Relaxed structures from a DFT study of As on Ga's site at the As core of the Frank partial of vacancy type in GaAs (F-43m)

They can include metastable forms and reference structures, such as a clean host or a free molecule. Learned potentials proposed many of the starting structures, and made any amorphous part.

Carriers that the clean core traps (308 As and 308 Ga atoms, charge +1), relaxed in r2SCAN:
616
Lattice="21.3215 -21.2769 -1.8854 20.0624 21.2769 1.9412 0 0 16.0337" pbc="T T T"
As 23.968 -11.877 0.05
Ga 26.287 -11.043 0.027
As 26.29 -8.585 0.032
Ga 28.536 -7.618 0.005
As 33.069 -7.453 0.032
Ga 7.864 -6.638 0.043
As 28.508 -5.209 0.021
Ga 24.008 -4.545 0.041
As 7.914 -4.169 0.032
Ga 30.554 -3.885 0.033
As 35.28 -3.735 0.049
Ga 10.277 -3.616 -0.031
Ga 3.352 -2.955 0.03
As 24.104 -2.111 0.039
Ga 29.54 -1.698 0.036
Ga 26.367 -1.222 0.022
As 3.496 -0.471 0.042
As 37.711 -0.355 0.049
As 19.106 -18.344 0.091
Ga 21.493 -17.581 0.093
As 21.582 -15.118 0.073
Ga 23.939 -14.34 0.059
Ga 16.947 -14.103 0.077
As 17 -11.637 0.071
Ga 19.347 -10.951 0.065
Ga 12.431 -10.403 0.078
As 19.378 -8.501 0.064
As 12.445 -7.947 0.09
Ga 21.701 -7.757 0.053
Ga 14.815 -7.391 0.06
Ga 35.274 -6.261 0.051
As 21.707 -5.311 0.054
As 14.847 -4.958 0.062
Ga 17.194 -4.328 0.068
Ga 37.639 -2.851 0.055
As 17.247 -1.909 0.091
Ga 19.563 -1.172 0.069
Ga 12.704 -0.595 0.096
Ga 14.958 2.119 0.218
As 12.603 1.737 0.869
Ga 9.471 7.568 1.785
As 7.359 6.183 1.938
As 14.093 7.658 1.923
As 9.532 10.027 1.874
As 16.307 11.027 1.949
Ga 11.683 11.332 1.912
Ga 27.458 -14.292 2.034
As 27.473 -11.789 2.039
Ga 29.685 -10.626 2.013
As 29.759 -8.161 2.03
Ga 25.149 -7.771 2.039
Ga 31.89 -6.787 2.04
As 25.148 -5.319 2.042
Ga 27.406 -4.39 2.024
As 31.887 -4.271 2.039
As 4.504 -3.834 2.032
Ga 6.893 -3.165 2.034
Ga 34.057 -2.933 2.046
As 27.728 -1.959 2.029
Ga 22.998 -1.248 2.047
As 7.172 -0.652 2.023
As 34.068 -0.306 2.04
Ga 4.812 0.318 2.021
Ga 31.878 0.992 2.029
As 22.991 1.18 2.044
Ga 25.298 1.954 2.03
As 4.968 2.819 2.01
As 32.157 3.476 2.021
Ga 7.375 3.606 2.017
Ga 34.543 4.03 2.024
As 25.303 4.362 2.021
As 18.539 4.525 2.044
Ga 27.649 4.928 2.018
Ga 20.827 5.305 2.025
As 34.651 6.518 2.013
As 27.725 7.363 2.003
As 20.845 7.744 1.992
Ga 30.105 7.865 2.007
Ga 23.16 8.483 1.995
Ga 16.338 8.586 1.962
As 30.123 10.323 1.999
As 23.187 10.925 1.981
Ga 25.526 11.607 1.987
Ga 18.613 11.868 1.963
As 25.561 14.054 1.977
As 18.636 14.323 1.954
Ga 20.976 15.106 1.965
As 21.044 17.565 1.958
As 22.679 -18.408 2.102
Ga 17.938 -17.492 2.094
As 25.117 -15.149 2.067
As 18.062 -15.013 2.081
Ga 20.423 -14.28 2.078
As 20.478 -11.816 2.069
As 13.546 -11.336 2.071
Ga 22.814 -11.048 2.056
Ga 15.9 -10.718 2.075
As 22.839 -8.59 2.054
As 15.921 -8.267 2.076
As 8.958 -7.564 2.055
Ga 18.27 -7.624 2.069
Ga 11.309 -6.961 2.065
As 18.294 -5.187 2.073
As 11.324 -4.478 2.07
Ga 20.609 -4.455 2.061
Ga 13.734 -4.114 2.067
As 20.691 -2.018 2.063
As 13.708 -1.719 2.077
Ga 16.085 -1.074 2.083
Ga 38.951 0.454 2.051
As 16.259 1.317 2.095
Ga 18.525 2.095 2.062
Ga 13.995 5.264 2.127
As 11.571 4.747 2.537
As 12.746 1.501 3.385
As 10.849 6.884 3.661
Ga 12.896 8.28 3.906
As 12.891 10.714 3.923
As 15.148 14.25 3.943
As 17.502 17.599 3.948
As 19.969 20.876 3.949
Ga 26.274 -11.043 4.044
As 26.281 -8.583 4.046
As 12.447 -7.936 4.046
Ga 28.512 -7.585 4.026
As 33.074 -7.466 4.042
As 28.495 -5.186 4.037
Ga 24.012 -4.548 4.049
Ga 30.553 -3.883 4.04
As 35.28 -3.736 4.049
Ga 3.353 -2.959 4.028
Ga 29.539 -1.696 4.02
Ga 26.369 -1.228 4.044
As 3.501 -0.475 4
Ga 1.162 0.396 3.996
As 30.537 0.497 4.038
Ga 35.361 0.515 4.037
As 26.402 1.153 4.043
Ga 21.862 2.019 4.049
Ga 15.041 2.114 4.028
As 8.554 2.614 4.045
As 35.618 3.047 4.032
Ga 3.749 3.651 3.995
As 28.738 4.119 4.042
As 21.916 4.454 4.036
Ga 31.127 4.479 4.037
Ga 24.223 5.194 4.04
Ga 17.433 5.349 4.046
As 31.211 6.938 4.017
Ga 33.577 7.48 4.02
As 24.272 7.624 4
As 17.439 7.781 3.987
Ga 26.613 8.278 3.986
Ga 19.735 8.588 3.997
As 26.641 10.712 3.985
As 19.748 11.036 3.975
Ga 29.017 11.253 4
Ga 15.131 11.773 3.952
Ga 22.074 11.799 3.982
As 22.119 14.255 3.972
Ga 24.472 14.971 3.982
Ga 17.466 15.13 3.956
Ga 19.871 18.4 3.957
As 19.107 -18.344 4.102
Ga 21.494 -17.585 4.107
As 21.58 -15.121 4.085
Ga 23.936 -14.344 4.074
Ga 16.945 -14.108 4.083
As 23.96 -11.879 4.063
As 17 -11.642 4.076
Ga 19.347 -10.953 4.073
Ga 12.438 -10.391 4.06
As 19.379 -8.502 4.071
Ga 21.703 -7.758 4.06
Ga 14.814 -7.37 4.085
Ga 7.857 -6.634 4.059
Ga 35.275 -6.263 4.057
As 21.71 -5.313 4.062
As 14.838 -4.933 4.095
Ga 17.19 -4.325 4.078
As 7.9 -4.162 4.063
Ga 37.638 -2.85 4.062
As 24.105 -2.114 4.053
As 17.247 -1.905 4.069
Ga 19.562 -1.166 4.057
Ga 12.708 -0.785 4.135
As 37.71 -0.354 4.053
Ga 8.246 0.112 4.147
As 19.563 1.265 4.092
As 15.171 4.508 4.088
Ga 10.268 -3.64 4.177
Ga 11.027 3.094 4.25
As 10.353 -1.222 4.815
Ga 28.617 1.828 4.798
Ga 9.557 7.324 5.786
As 9.598 9.874 5.831
As 7.347 6.146 5.9
As 13.994 7.527 5.939
Ga 11.683 11.31 5.925
Ga 27.492 -14.313 6.047
As 27.488 -11.806 6.036
Ga 29.715 -10.67 5.955
As 29.772 -8.191 6.002
Ga 31.888 -6.786 6.038
Ga 27.405 -4.382 6.044
As 31.887 -4.267 6.045
As 4.468 -3.849 6.041
As 27.745 -1.953 6.044
As 34.128 -0.336 6.049
Ga 4.665 0.338 6.03
Ga 31.937 0.871 6.039
Ga 25.225 1.914 6.036
As 4.951 2.82 5.999
As 32.155 3.412 6.03
Ga 7.375 3.599 6.017
Ga 34.528 4.021 6.035
As 25.344 4.344 6.026
Ga 27.674 5.063 6.023
Ga 20.81 5.294 6.041
As 34.649 6.51 6.026
As 27.711 7.461 6.011
As 20.857 7.736 5.998
Ga 30.109 7.884 6.014
Ga 16.25 8.518 5.98
Ga 23.169 8.484 6.002
As 30.131 10.338 6.007
As 23.188 10.924 5.988
As 16.282 10.981 5.961
Ga 25.532 11.588 5.995
Ga 18.591 11.845 5.974
As 25.561 14.04 5.989
As 18.626 14.307 5.963
Ga 20.968 15.097 5.972
As 21.042 17.559 5.962
As 22.691 -18.407 6.115
Ga 17.936 -17.491 6.102
As 25.136 -15.149 6.075
As 18.059 -15.011 6.09
Ga 20.419 -14.279 6.086
As 20.476 -11.815 6.078
As 13.536 -11.315 6.078
Ga 22.81 -11.046 6.067
Ga 15.899 -10.731 6.08
As 22.838 -8.587 6.065
As 15.923 -8.285 6.078
Ga 25.146 -7.766 6.051
As 8.972 -7.571 6.061
Ga 18.269 -7.629 6.076
Ga 11.358 -7.09 6.078
As 25.148 -5.315 6.054
As 18.29 -5.194 6.079
As 11.41 -4.662 6.084
Ga 20.605 -4.461 6.066
Ga 13.745 -4.008 6.101
Ga 6.835 -3.166 6.064
Ga 34.073 -2.949 6.054
As 20.662 -2.027 6.069
As 13.856 -1.564 6.143
Ga 22.975 -1.259 6.055
Ga 16.206 -1.031 6.089
As 6.924 -0.636 6.084
Ga 38.96 0.452 6.059
As 22.946 1.168 6.05
As 16.056 1.371 6.135
Ga 18.389 2.11 6.08
As 18.509 4.536 6.07
Ga 13.897 5.078 6.074
As 12.109 3.434 6.383
As 10.383 -1.186 7.343
Ga 28.617 1.83 7.271
As 10.705 6.86 7.843
Ga 12.828 8.201 7.936
As 12.873 10.665 7.935
Ga 26.287 -11.044 8.044
As 26.29 -8.585 8.049
Ga 28.536 -7.618 8.022
As 33.069 -7.454 8.048
As 28.508 -5.209 8.038
As 7.914 -4.169 8.049
Ga 10.278 -3.615 7.986
Ga 3.352 -2.955 8.047
Ga 26.366 -1.222 8.039
Ga 8.333 0.208 7.964
Ga 1.16 0.398 8.035
As 30.535 0.498 8.038
As 26.403 1.158 8.032
As 8.585 2.821 8.045
As 35.617 3.044 8.039
Ga 3.769 3.651 8.005
As 28.737 4.125 8.011
As 21.924 4.451 8.04
Ga 31.127 4.48 8.018
Ga 24.228 5.193 8.013
As 31.211 6.94 8.018
Ga 33.573 7.494 8.024
As 24.27 7.623 8.011
As 17.447 7.781 7.982
Ga 26.611 8.275 8.031
Ga 19.741 8.585 7.991
As 26.638 10.708 8.011
As 19.748 11.032 7.98
Ga 29.011 11.25 8.01
Ga 15.11 11.758 7.956
Ga 22.073 11.794 7.989
As 15.141 14.244 7.951
As 22.11 14.248 7.98
Ga 24.459 14.96 7.987
Ga 17.463 15.128 7.963
As 17.504 17.599 7.955
Ga 19.877 18.402 7.964
As 19.994 20.88 7.956
As 19.106 -18.344 8.108
Ga 21.493 -17.581 8.11
As 21.582 -15.118 8.089
Ga 23.939 -14.34 8.076
Ga 16.947 -14.103 8.094
As 23.968 -11.877 8.067
As 17 -11.637 8.088
Ga 19.347 -10.951 8.082
Ga 12.431 -10.403 8.095
As 19.378 -8.501 8.081
As 12.445 -7.947 8.107
Ga 21.701 -7.757 8.07
Ga 14.815 -7.39 8.077
Ga 7.864 -6.638 8.06
Ga 35.274 -6.261 8.067
As 21.707 -5.311 8.071
As 14.846 -4.958 8.079
Ga 24.008 -4.545 8.058
Ga 17.194 -4.328 8.085
Ga 30.554 -3.885 8.05
As 35.28 -3.735 8.066
Ga 37.639 -2.851 8.071
As 24.104 -2.111 8.056
As 17.247 -1.909 8.107
Ga 29.54 -1.698 8.053
Ga 19.562 -1.172 8.086
Ga 12.703 -0.592 8.113
As 3.496 -0.471 8.059
As 37.711 -0.355 8.065
Ga 35.362 0.513 8.061
As 19.569 1.259 8.054
Ga 21.866 2.017 8.055
As 15.112 4.523 8.118
Ga 17.388 5.351 8.079
Ga 14.955 2.119 8.235
Ga 10.729 4.353 8.16
As 12.601 1.738 8.89
Ga 9.471 7.567 9.802
As 14.093 7.657 9.94
As 9.532 10.026 9.891
Ga 11.683 11.332 9.929
Ga 29.685 -10.626 10.03
As 29.759 -8.162 10.047
Ga 27.406 -4.39 10.041
As 4.504 -3.834 10.049
As 27.728 -1.959 10.046
As 7.173 -0.652 10.04
Ga 4.812 0.318 10.038
Ga 31.878 0.991 10.046
Ga 25.298 1.954 10.046
As 4.969 2.818 10.027
As 32.157 3.476 10.038
Ga 7.375 3.606 10.034
Ga 34.543 4.03 10.041
As 25.303 4.362 10.038
Ga 27.649 4.928 10.035
Ga 20.826 5.305 10.042
As 7.359 6.183 9.954
As 34.651 6.518 10.03
As 27.725 7.363 10.02
As 20.845 7.744 10.009
Ga 30.105 7.865 10.024
Ga 23.16 8.483 10.012
Ga 16.338 8.586 9.979
As 30.123 10.323 10.016
As 23.187 10.925 9.998
As 16.307 11.027 9.966
Ga 25.526 11.607 10.004
Ga 18.612 11.867 9.98
As 25.562 14.054 9.994
As 18.636 14.323 9.971
Ga 20.976 15.106 9.982
As 21.044 17.565 9.975
As 22.68 -18.408 10.119
Ga 17.938 -17.492 10.111
As 25.117 -15.149 10.084
As 18.062 -15.013 10.098
Ga 20.423 -14.28 10.095
Ga 27.458 -14.292 10.051
As 20.478 -11.816 10.085
As 27.473 -11.789 10.056
As 13.546 -11.336 10.088
Ga 22.814 -11.048 10.073
Ga 15.9 -10.718 10.091
As 22.839 -8.59 10.071
As 15.921 -8.267 10.092
Ga 25.149 -7.771 10.056
As 8.958 -7.564 10.072
Ga 18.27 -7.624 10.086
Ga 11.309 -6.961 10.081
Ga 31.89 -6.788 10.057
As 25.148 -5.319 10.059
As 18.294 -5.187 10.09
As 11.324 -4.477 10.087
Ga 20.609 -4.454 10.077
As 31.887 -4.271 10.055
Ga 13.734 -4.113 10.085
Ga 6.893 -3.165 10.051
Ga 34.057 -2.933 10.063
As 20.69 -2.018 10.08
As 13.707 -1.718 10.093
Ga 22.998 -1.248 10.064
Ga 16.085 -1.074 10.1
As 34.068 -0.306 10.057
Ga 38.951 0.454 10.068
As 22.991 1.18 10.06
As 16.258 1.318 10.111
Ga 18.524 2.095 10.079
As 18.538 4.525 10.061
Ga 13.994 5.263 10.144
As 11.57 4.745 10.554
As 12.747 1.499 11.405
As 10.849 6.882 11.678
Ga 12.896 8.279 11.922
As 12.891 10.713 11.94
Ga 28.512 -7.585 12.042
Ga 3.353 -2.959 12.045
Ga 29.539 -1.697 12.037
As 3.501 -0.475 12.017
Ga 1.162 0.396 12.013
Ga 15.042 2.114 12.046
As 35.618 3.047 12.049
Ga 3.749 3.651 12.012
As 31.211 6.938 12.033
Ga 33.577 7.48 12.037
As 24.272 7.624 12.016
As 17.439 7.781 12.003
Ga 26.613 8.278 12.003
Ga 19.735 8.588 12.014
As 26.641 10.712 12.002
As 19.748 11.036 11.991
Ga 29.017 11.253 12.016
Ga 15.131 11.773 11.968
Ga 22.074 11.799 11.999
As 15.148 14.25 11.96
As 22.119 14.255 11.989
Ga 24.472 14.971 11.999
Ga 17.466 15.13 11.973
As 17.502 17.598 11.965
Ga 19.871 18.4 11.974
As 19.969 20.876 11.965
As 19.107 -18.344 12.119
Ga 21.494 -17.585 12.124
As 21.58 -15.121 12.102
Ga 23.936 -14.344 12.091
Ga 16.945 -14.108 12.1
As 23.96 -11.879 12.08
As 17 -11.642 12.093
Ga 19.347 -10.953 12.09
Ga 26.274 -11.043 12.061
Ga 12.438 -10.391 12.077
As 26.281 -8.583 12.063
As 19.379 -8.502 12.088
As 12.447 -7.936 12.062
Ga 21.703 -7.758 12.077
As 33.074 -7.466 12.059
Ga 14.814 -7.371 12.102
Ga 7.857 -6.634 12.076
Ga 35.275 -6.263 12.073
As 21.71 -5.313 12.079
As 28.495 -5.186 12.053
As 14.838 -4.933 12.112
Ga 24.012 -4.548 12.066
Ga 17.19 -4.325 12.095
As 7.899 -4.162 12.08
Ga 30.553 -3.883 12.057
As 35.28 -3.736 12.065
Ga 37.639 -2.85 12.079
As 24.105 -2.113 12.07
As 17.247 -1.905 12.085
Ga 19.562 -1.166 12.074
Ga 26.369 -1.228 12.061
As 37.71 -0.354 12.07
As 30.537 0.497 12.055
Ga 35.361 0.515 12.053
As 26.402 1.153 12.059
As 19.563 1.265 12.109
Ga 21.863 2.019 12.065
As 8.555 2.613 12.063
As 28.738 4.119 12.058
As 15.171 4.507 12.105
As 21.916 4.454 12.053
Ga 31.127 4.479 12.054
Ga 24.223 5.194 12.057
Ga 17.433 5.349 12.063
Ga 10.268 -3.64 12.194
Ga 12.708 -0.786 12.153
Ga 8.246 0.112 12.165
Ga 11.029 3.092 12.27
As 10.353 -1.222 12.833
Ga 28.617 1.828 12.815
Ga 9.557 7.324 13.802
As 9.598 9.874 13.848
As 7.347 6.146 13.917
Ga 11.683 11.31 13.941
Ga 29.715 -10.67 13.972
As 29.772 -8.191 14.019
Ga 4.665 0.338 14.047
As 4.952 2.82 14.016
As 32.155 3.412 14.046
Ga 7.375 3.599 14.034
As 25.344 4.344 14.043
Ga 27.674 5.063 14.04
As 34.649 6.51 14.043
As 13.994 7.527 13.956
As 27.711 7.461 14.027
As 20.857 7.736 14.015
Ga 30.109 7.884 14.031
Ga 16.25 8.518 13.997
Ga 23.169 8.484 14.018
As 30.131 10.338 14.024
As 23.188 10.924 14.005
As 16.282 10.981 13.978
Ga 25.532 11.588 14.012
Ga 18.591 11.845 13.991
As 25.561 14.04 14.006
As 18.626 14.307 13.98
Ga 20.968 15.097 13.988
As 21.042 17.559 13.979
As 22.691 -18.407 14.131
Ga 17.936 -17.491 14.119
As 25.136 -15.149 14.092
As 18.059 -15.011 14.107
Ga 20.419 -14.279 14.103
Ga 27.492 -14.313 14.064
As 20.476 -11.815 14.095
As 27.488 -11.806 14.052
As 13.536 -11.315 14.095
Ga 22.81 -11.046 14.084
Ga 15.899 -10.731 14.097
As 22.838 -8.587 14.082
As 15.923 -8.286 14.094
Ga 25.146 -7.766 14.068
As 8.972 -7.571 14.078
Ga 18.269 -7.629 14.093
Ga 11.358 -7.09 14.094
Ga 31.889 -6.786 14.055
As 25.148 -5.315 14.071
As 18.29 -5.194 14.096
As 11.41 -4.663 14.101
Ga 20.605 -4.461 14.083
Ga 27.405 -4.381 14.061
As 31.887 -4.267 14.062
Ga 13.746 -4.01 14.118
As 4.468 -3.849 14.058
Ga 6.835 -3.166 14.081
Ga 34.073 -2.949 14.071
As 20.663 -2.027 14.086
As 27.745 -1.953 14.061
Ga 22.975 -1.259 14.072
Ga 16.207 -1.032 14.106
As 6.924 -0.636 14.101
As 34.128 -0.336 14.066
Ga 38.96 0.452 14.076
Ga 31.937 0.871 14.056
As 22.946 1.168 14.067
Ga 25.225 1.914 14.053
Ga 18.39 2.11 14.097
Ga 34.528 4.021 14.052
As 18.509 4.536 14.087
Ga 13.898 5.077 14.092
Ga 20.81 5.294 14.058
As 13.857 -1.566 14.16
As 16.058 1.371 14.152
As 12.108 3.435 14.403
Ga 28.617 1.83 15.288
As 10.383 -1.187 15.361
As 10.704 6.863 15.859
Ga 8.333 0.208 15.981
As 26.403 1.157 16.049
Ga 3.768 3.651 16.021
As 28.737 4.125 16.028
Ga 31.127 4.48 16.035
Ga 24.228 5.193 16.03
As 31.211 6.94 16.034
Ga 33.573 7.494 16.041
As 24.27 7.623 16.028
As 17.447 7.781 15.998
Ga 12.828 8.202 15.953
Ga 26.611 8.275 16.048
Ga 19.742 8.586 16.008
As 12.874 10.665 15.951
As 26.638 10.708 16.028
As 19.749 11.032 15.997
Ga 29.011 11.25 16.027
Ga 15.111 11.759 15.973
Ga 22.073 11.795 16.006
As 15.141 14.244 15.968
As 22.11 14.248 15.996
Ga 24.459 14.96 16.004
Ga 17.463 15.128 15.98
As 17.504 17.599 15.972
Ga 19.877 18.402 15.981
As 19.994 20.88 15.973
Ga 1.16 0.398 16.052
As 30.535 0.498 16.055
Ga 35.362 0.514 16.078
As 19.57 1.259 16.071
Ga 21.867 2.017 16.072
As 8.586 2.821 16.062
As 35.617 3.044 16.056
As 15.113 4.523 16.135
As 21.924 4.451 16.057
Ga 17.389 5.351 16.096
Ga 10.729 4.356 16.178
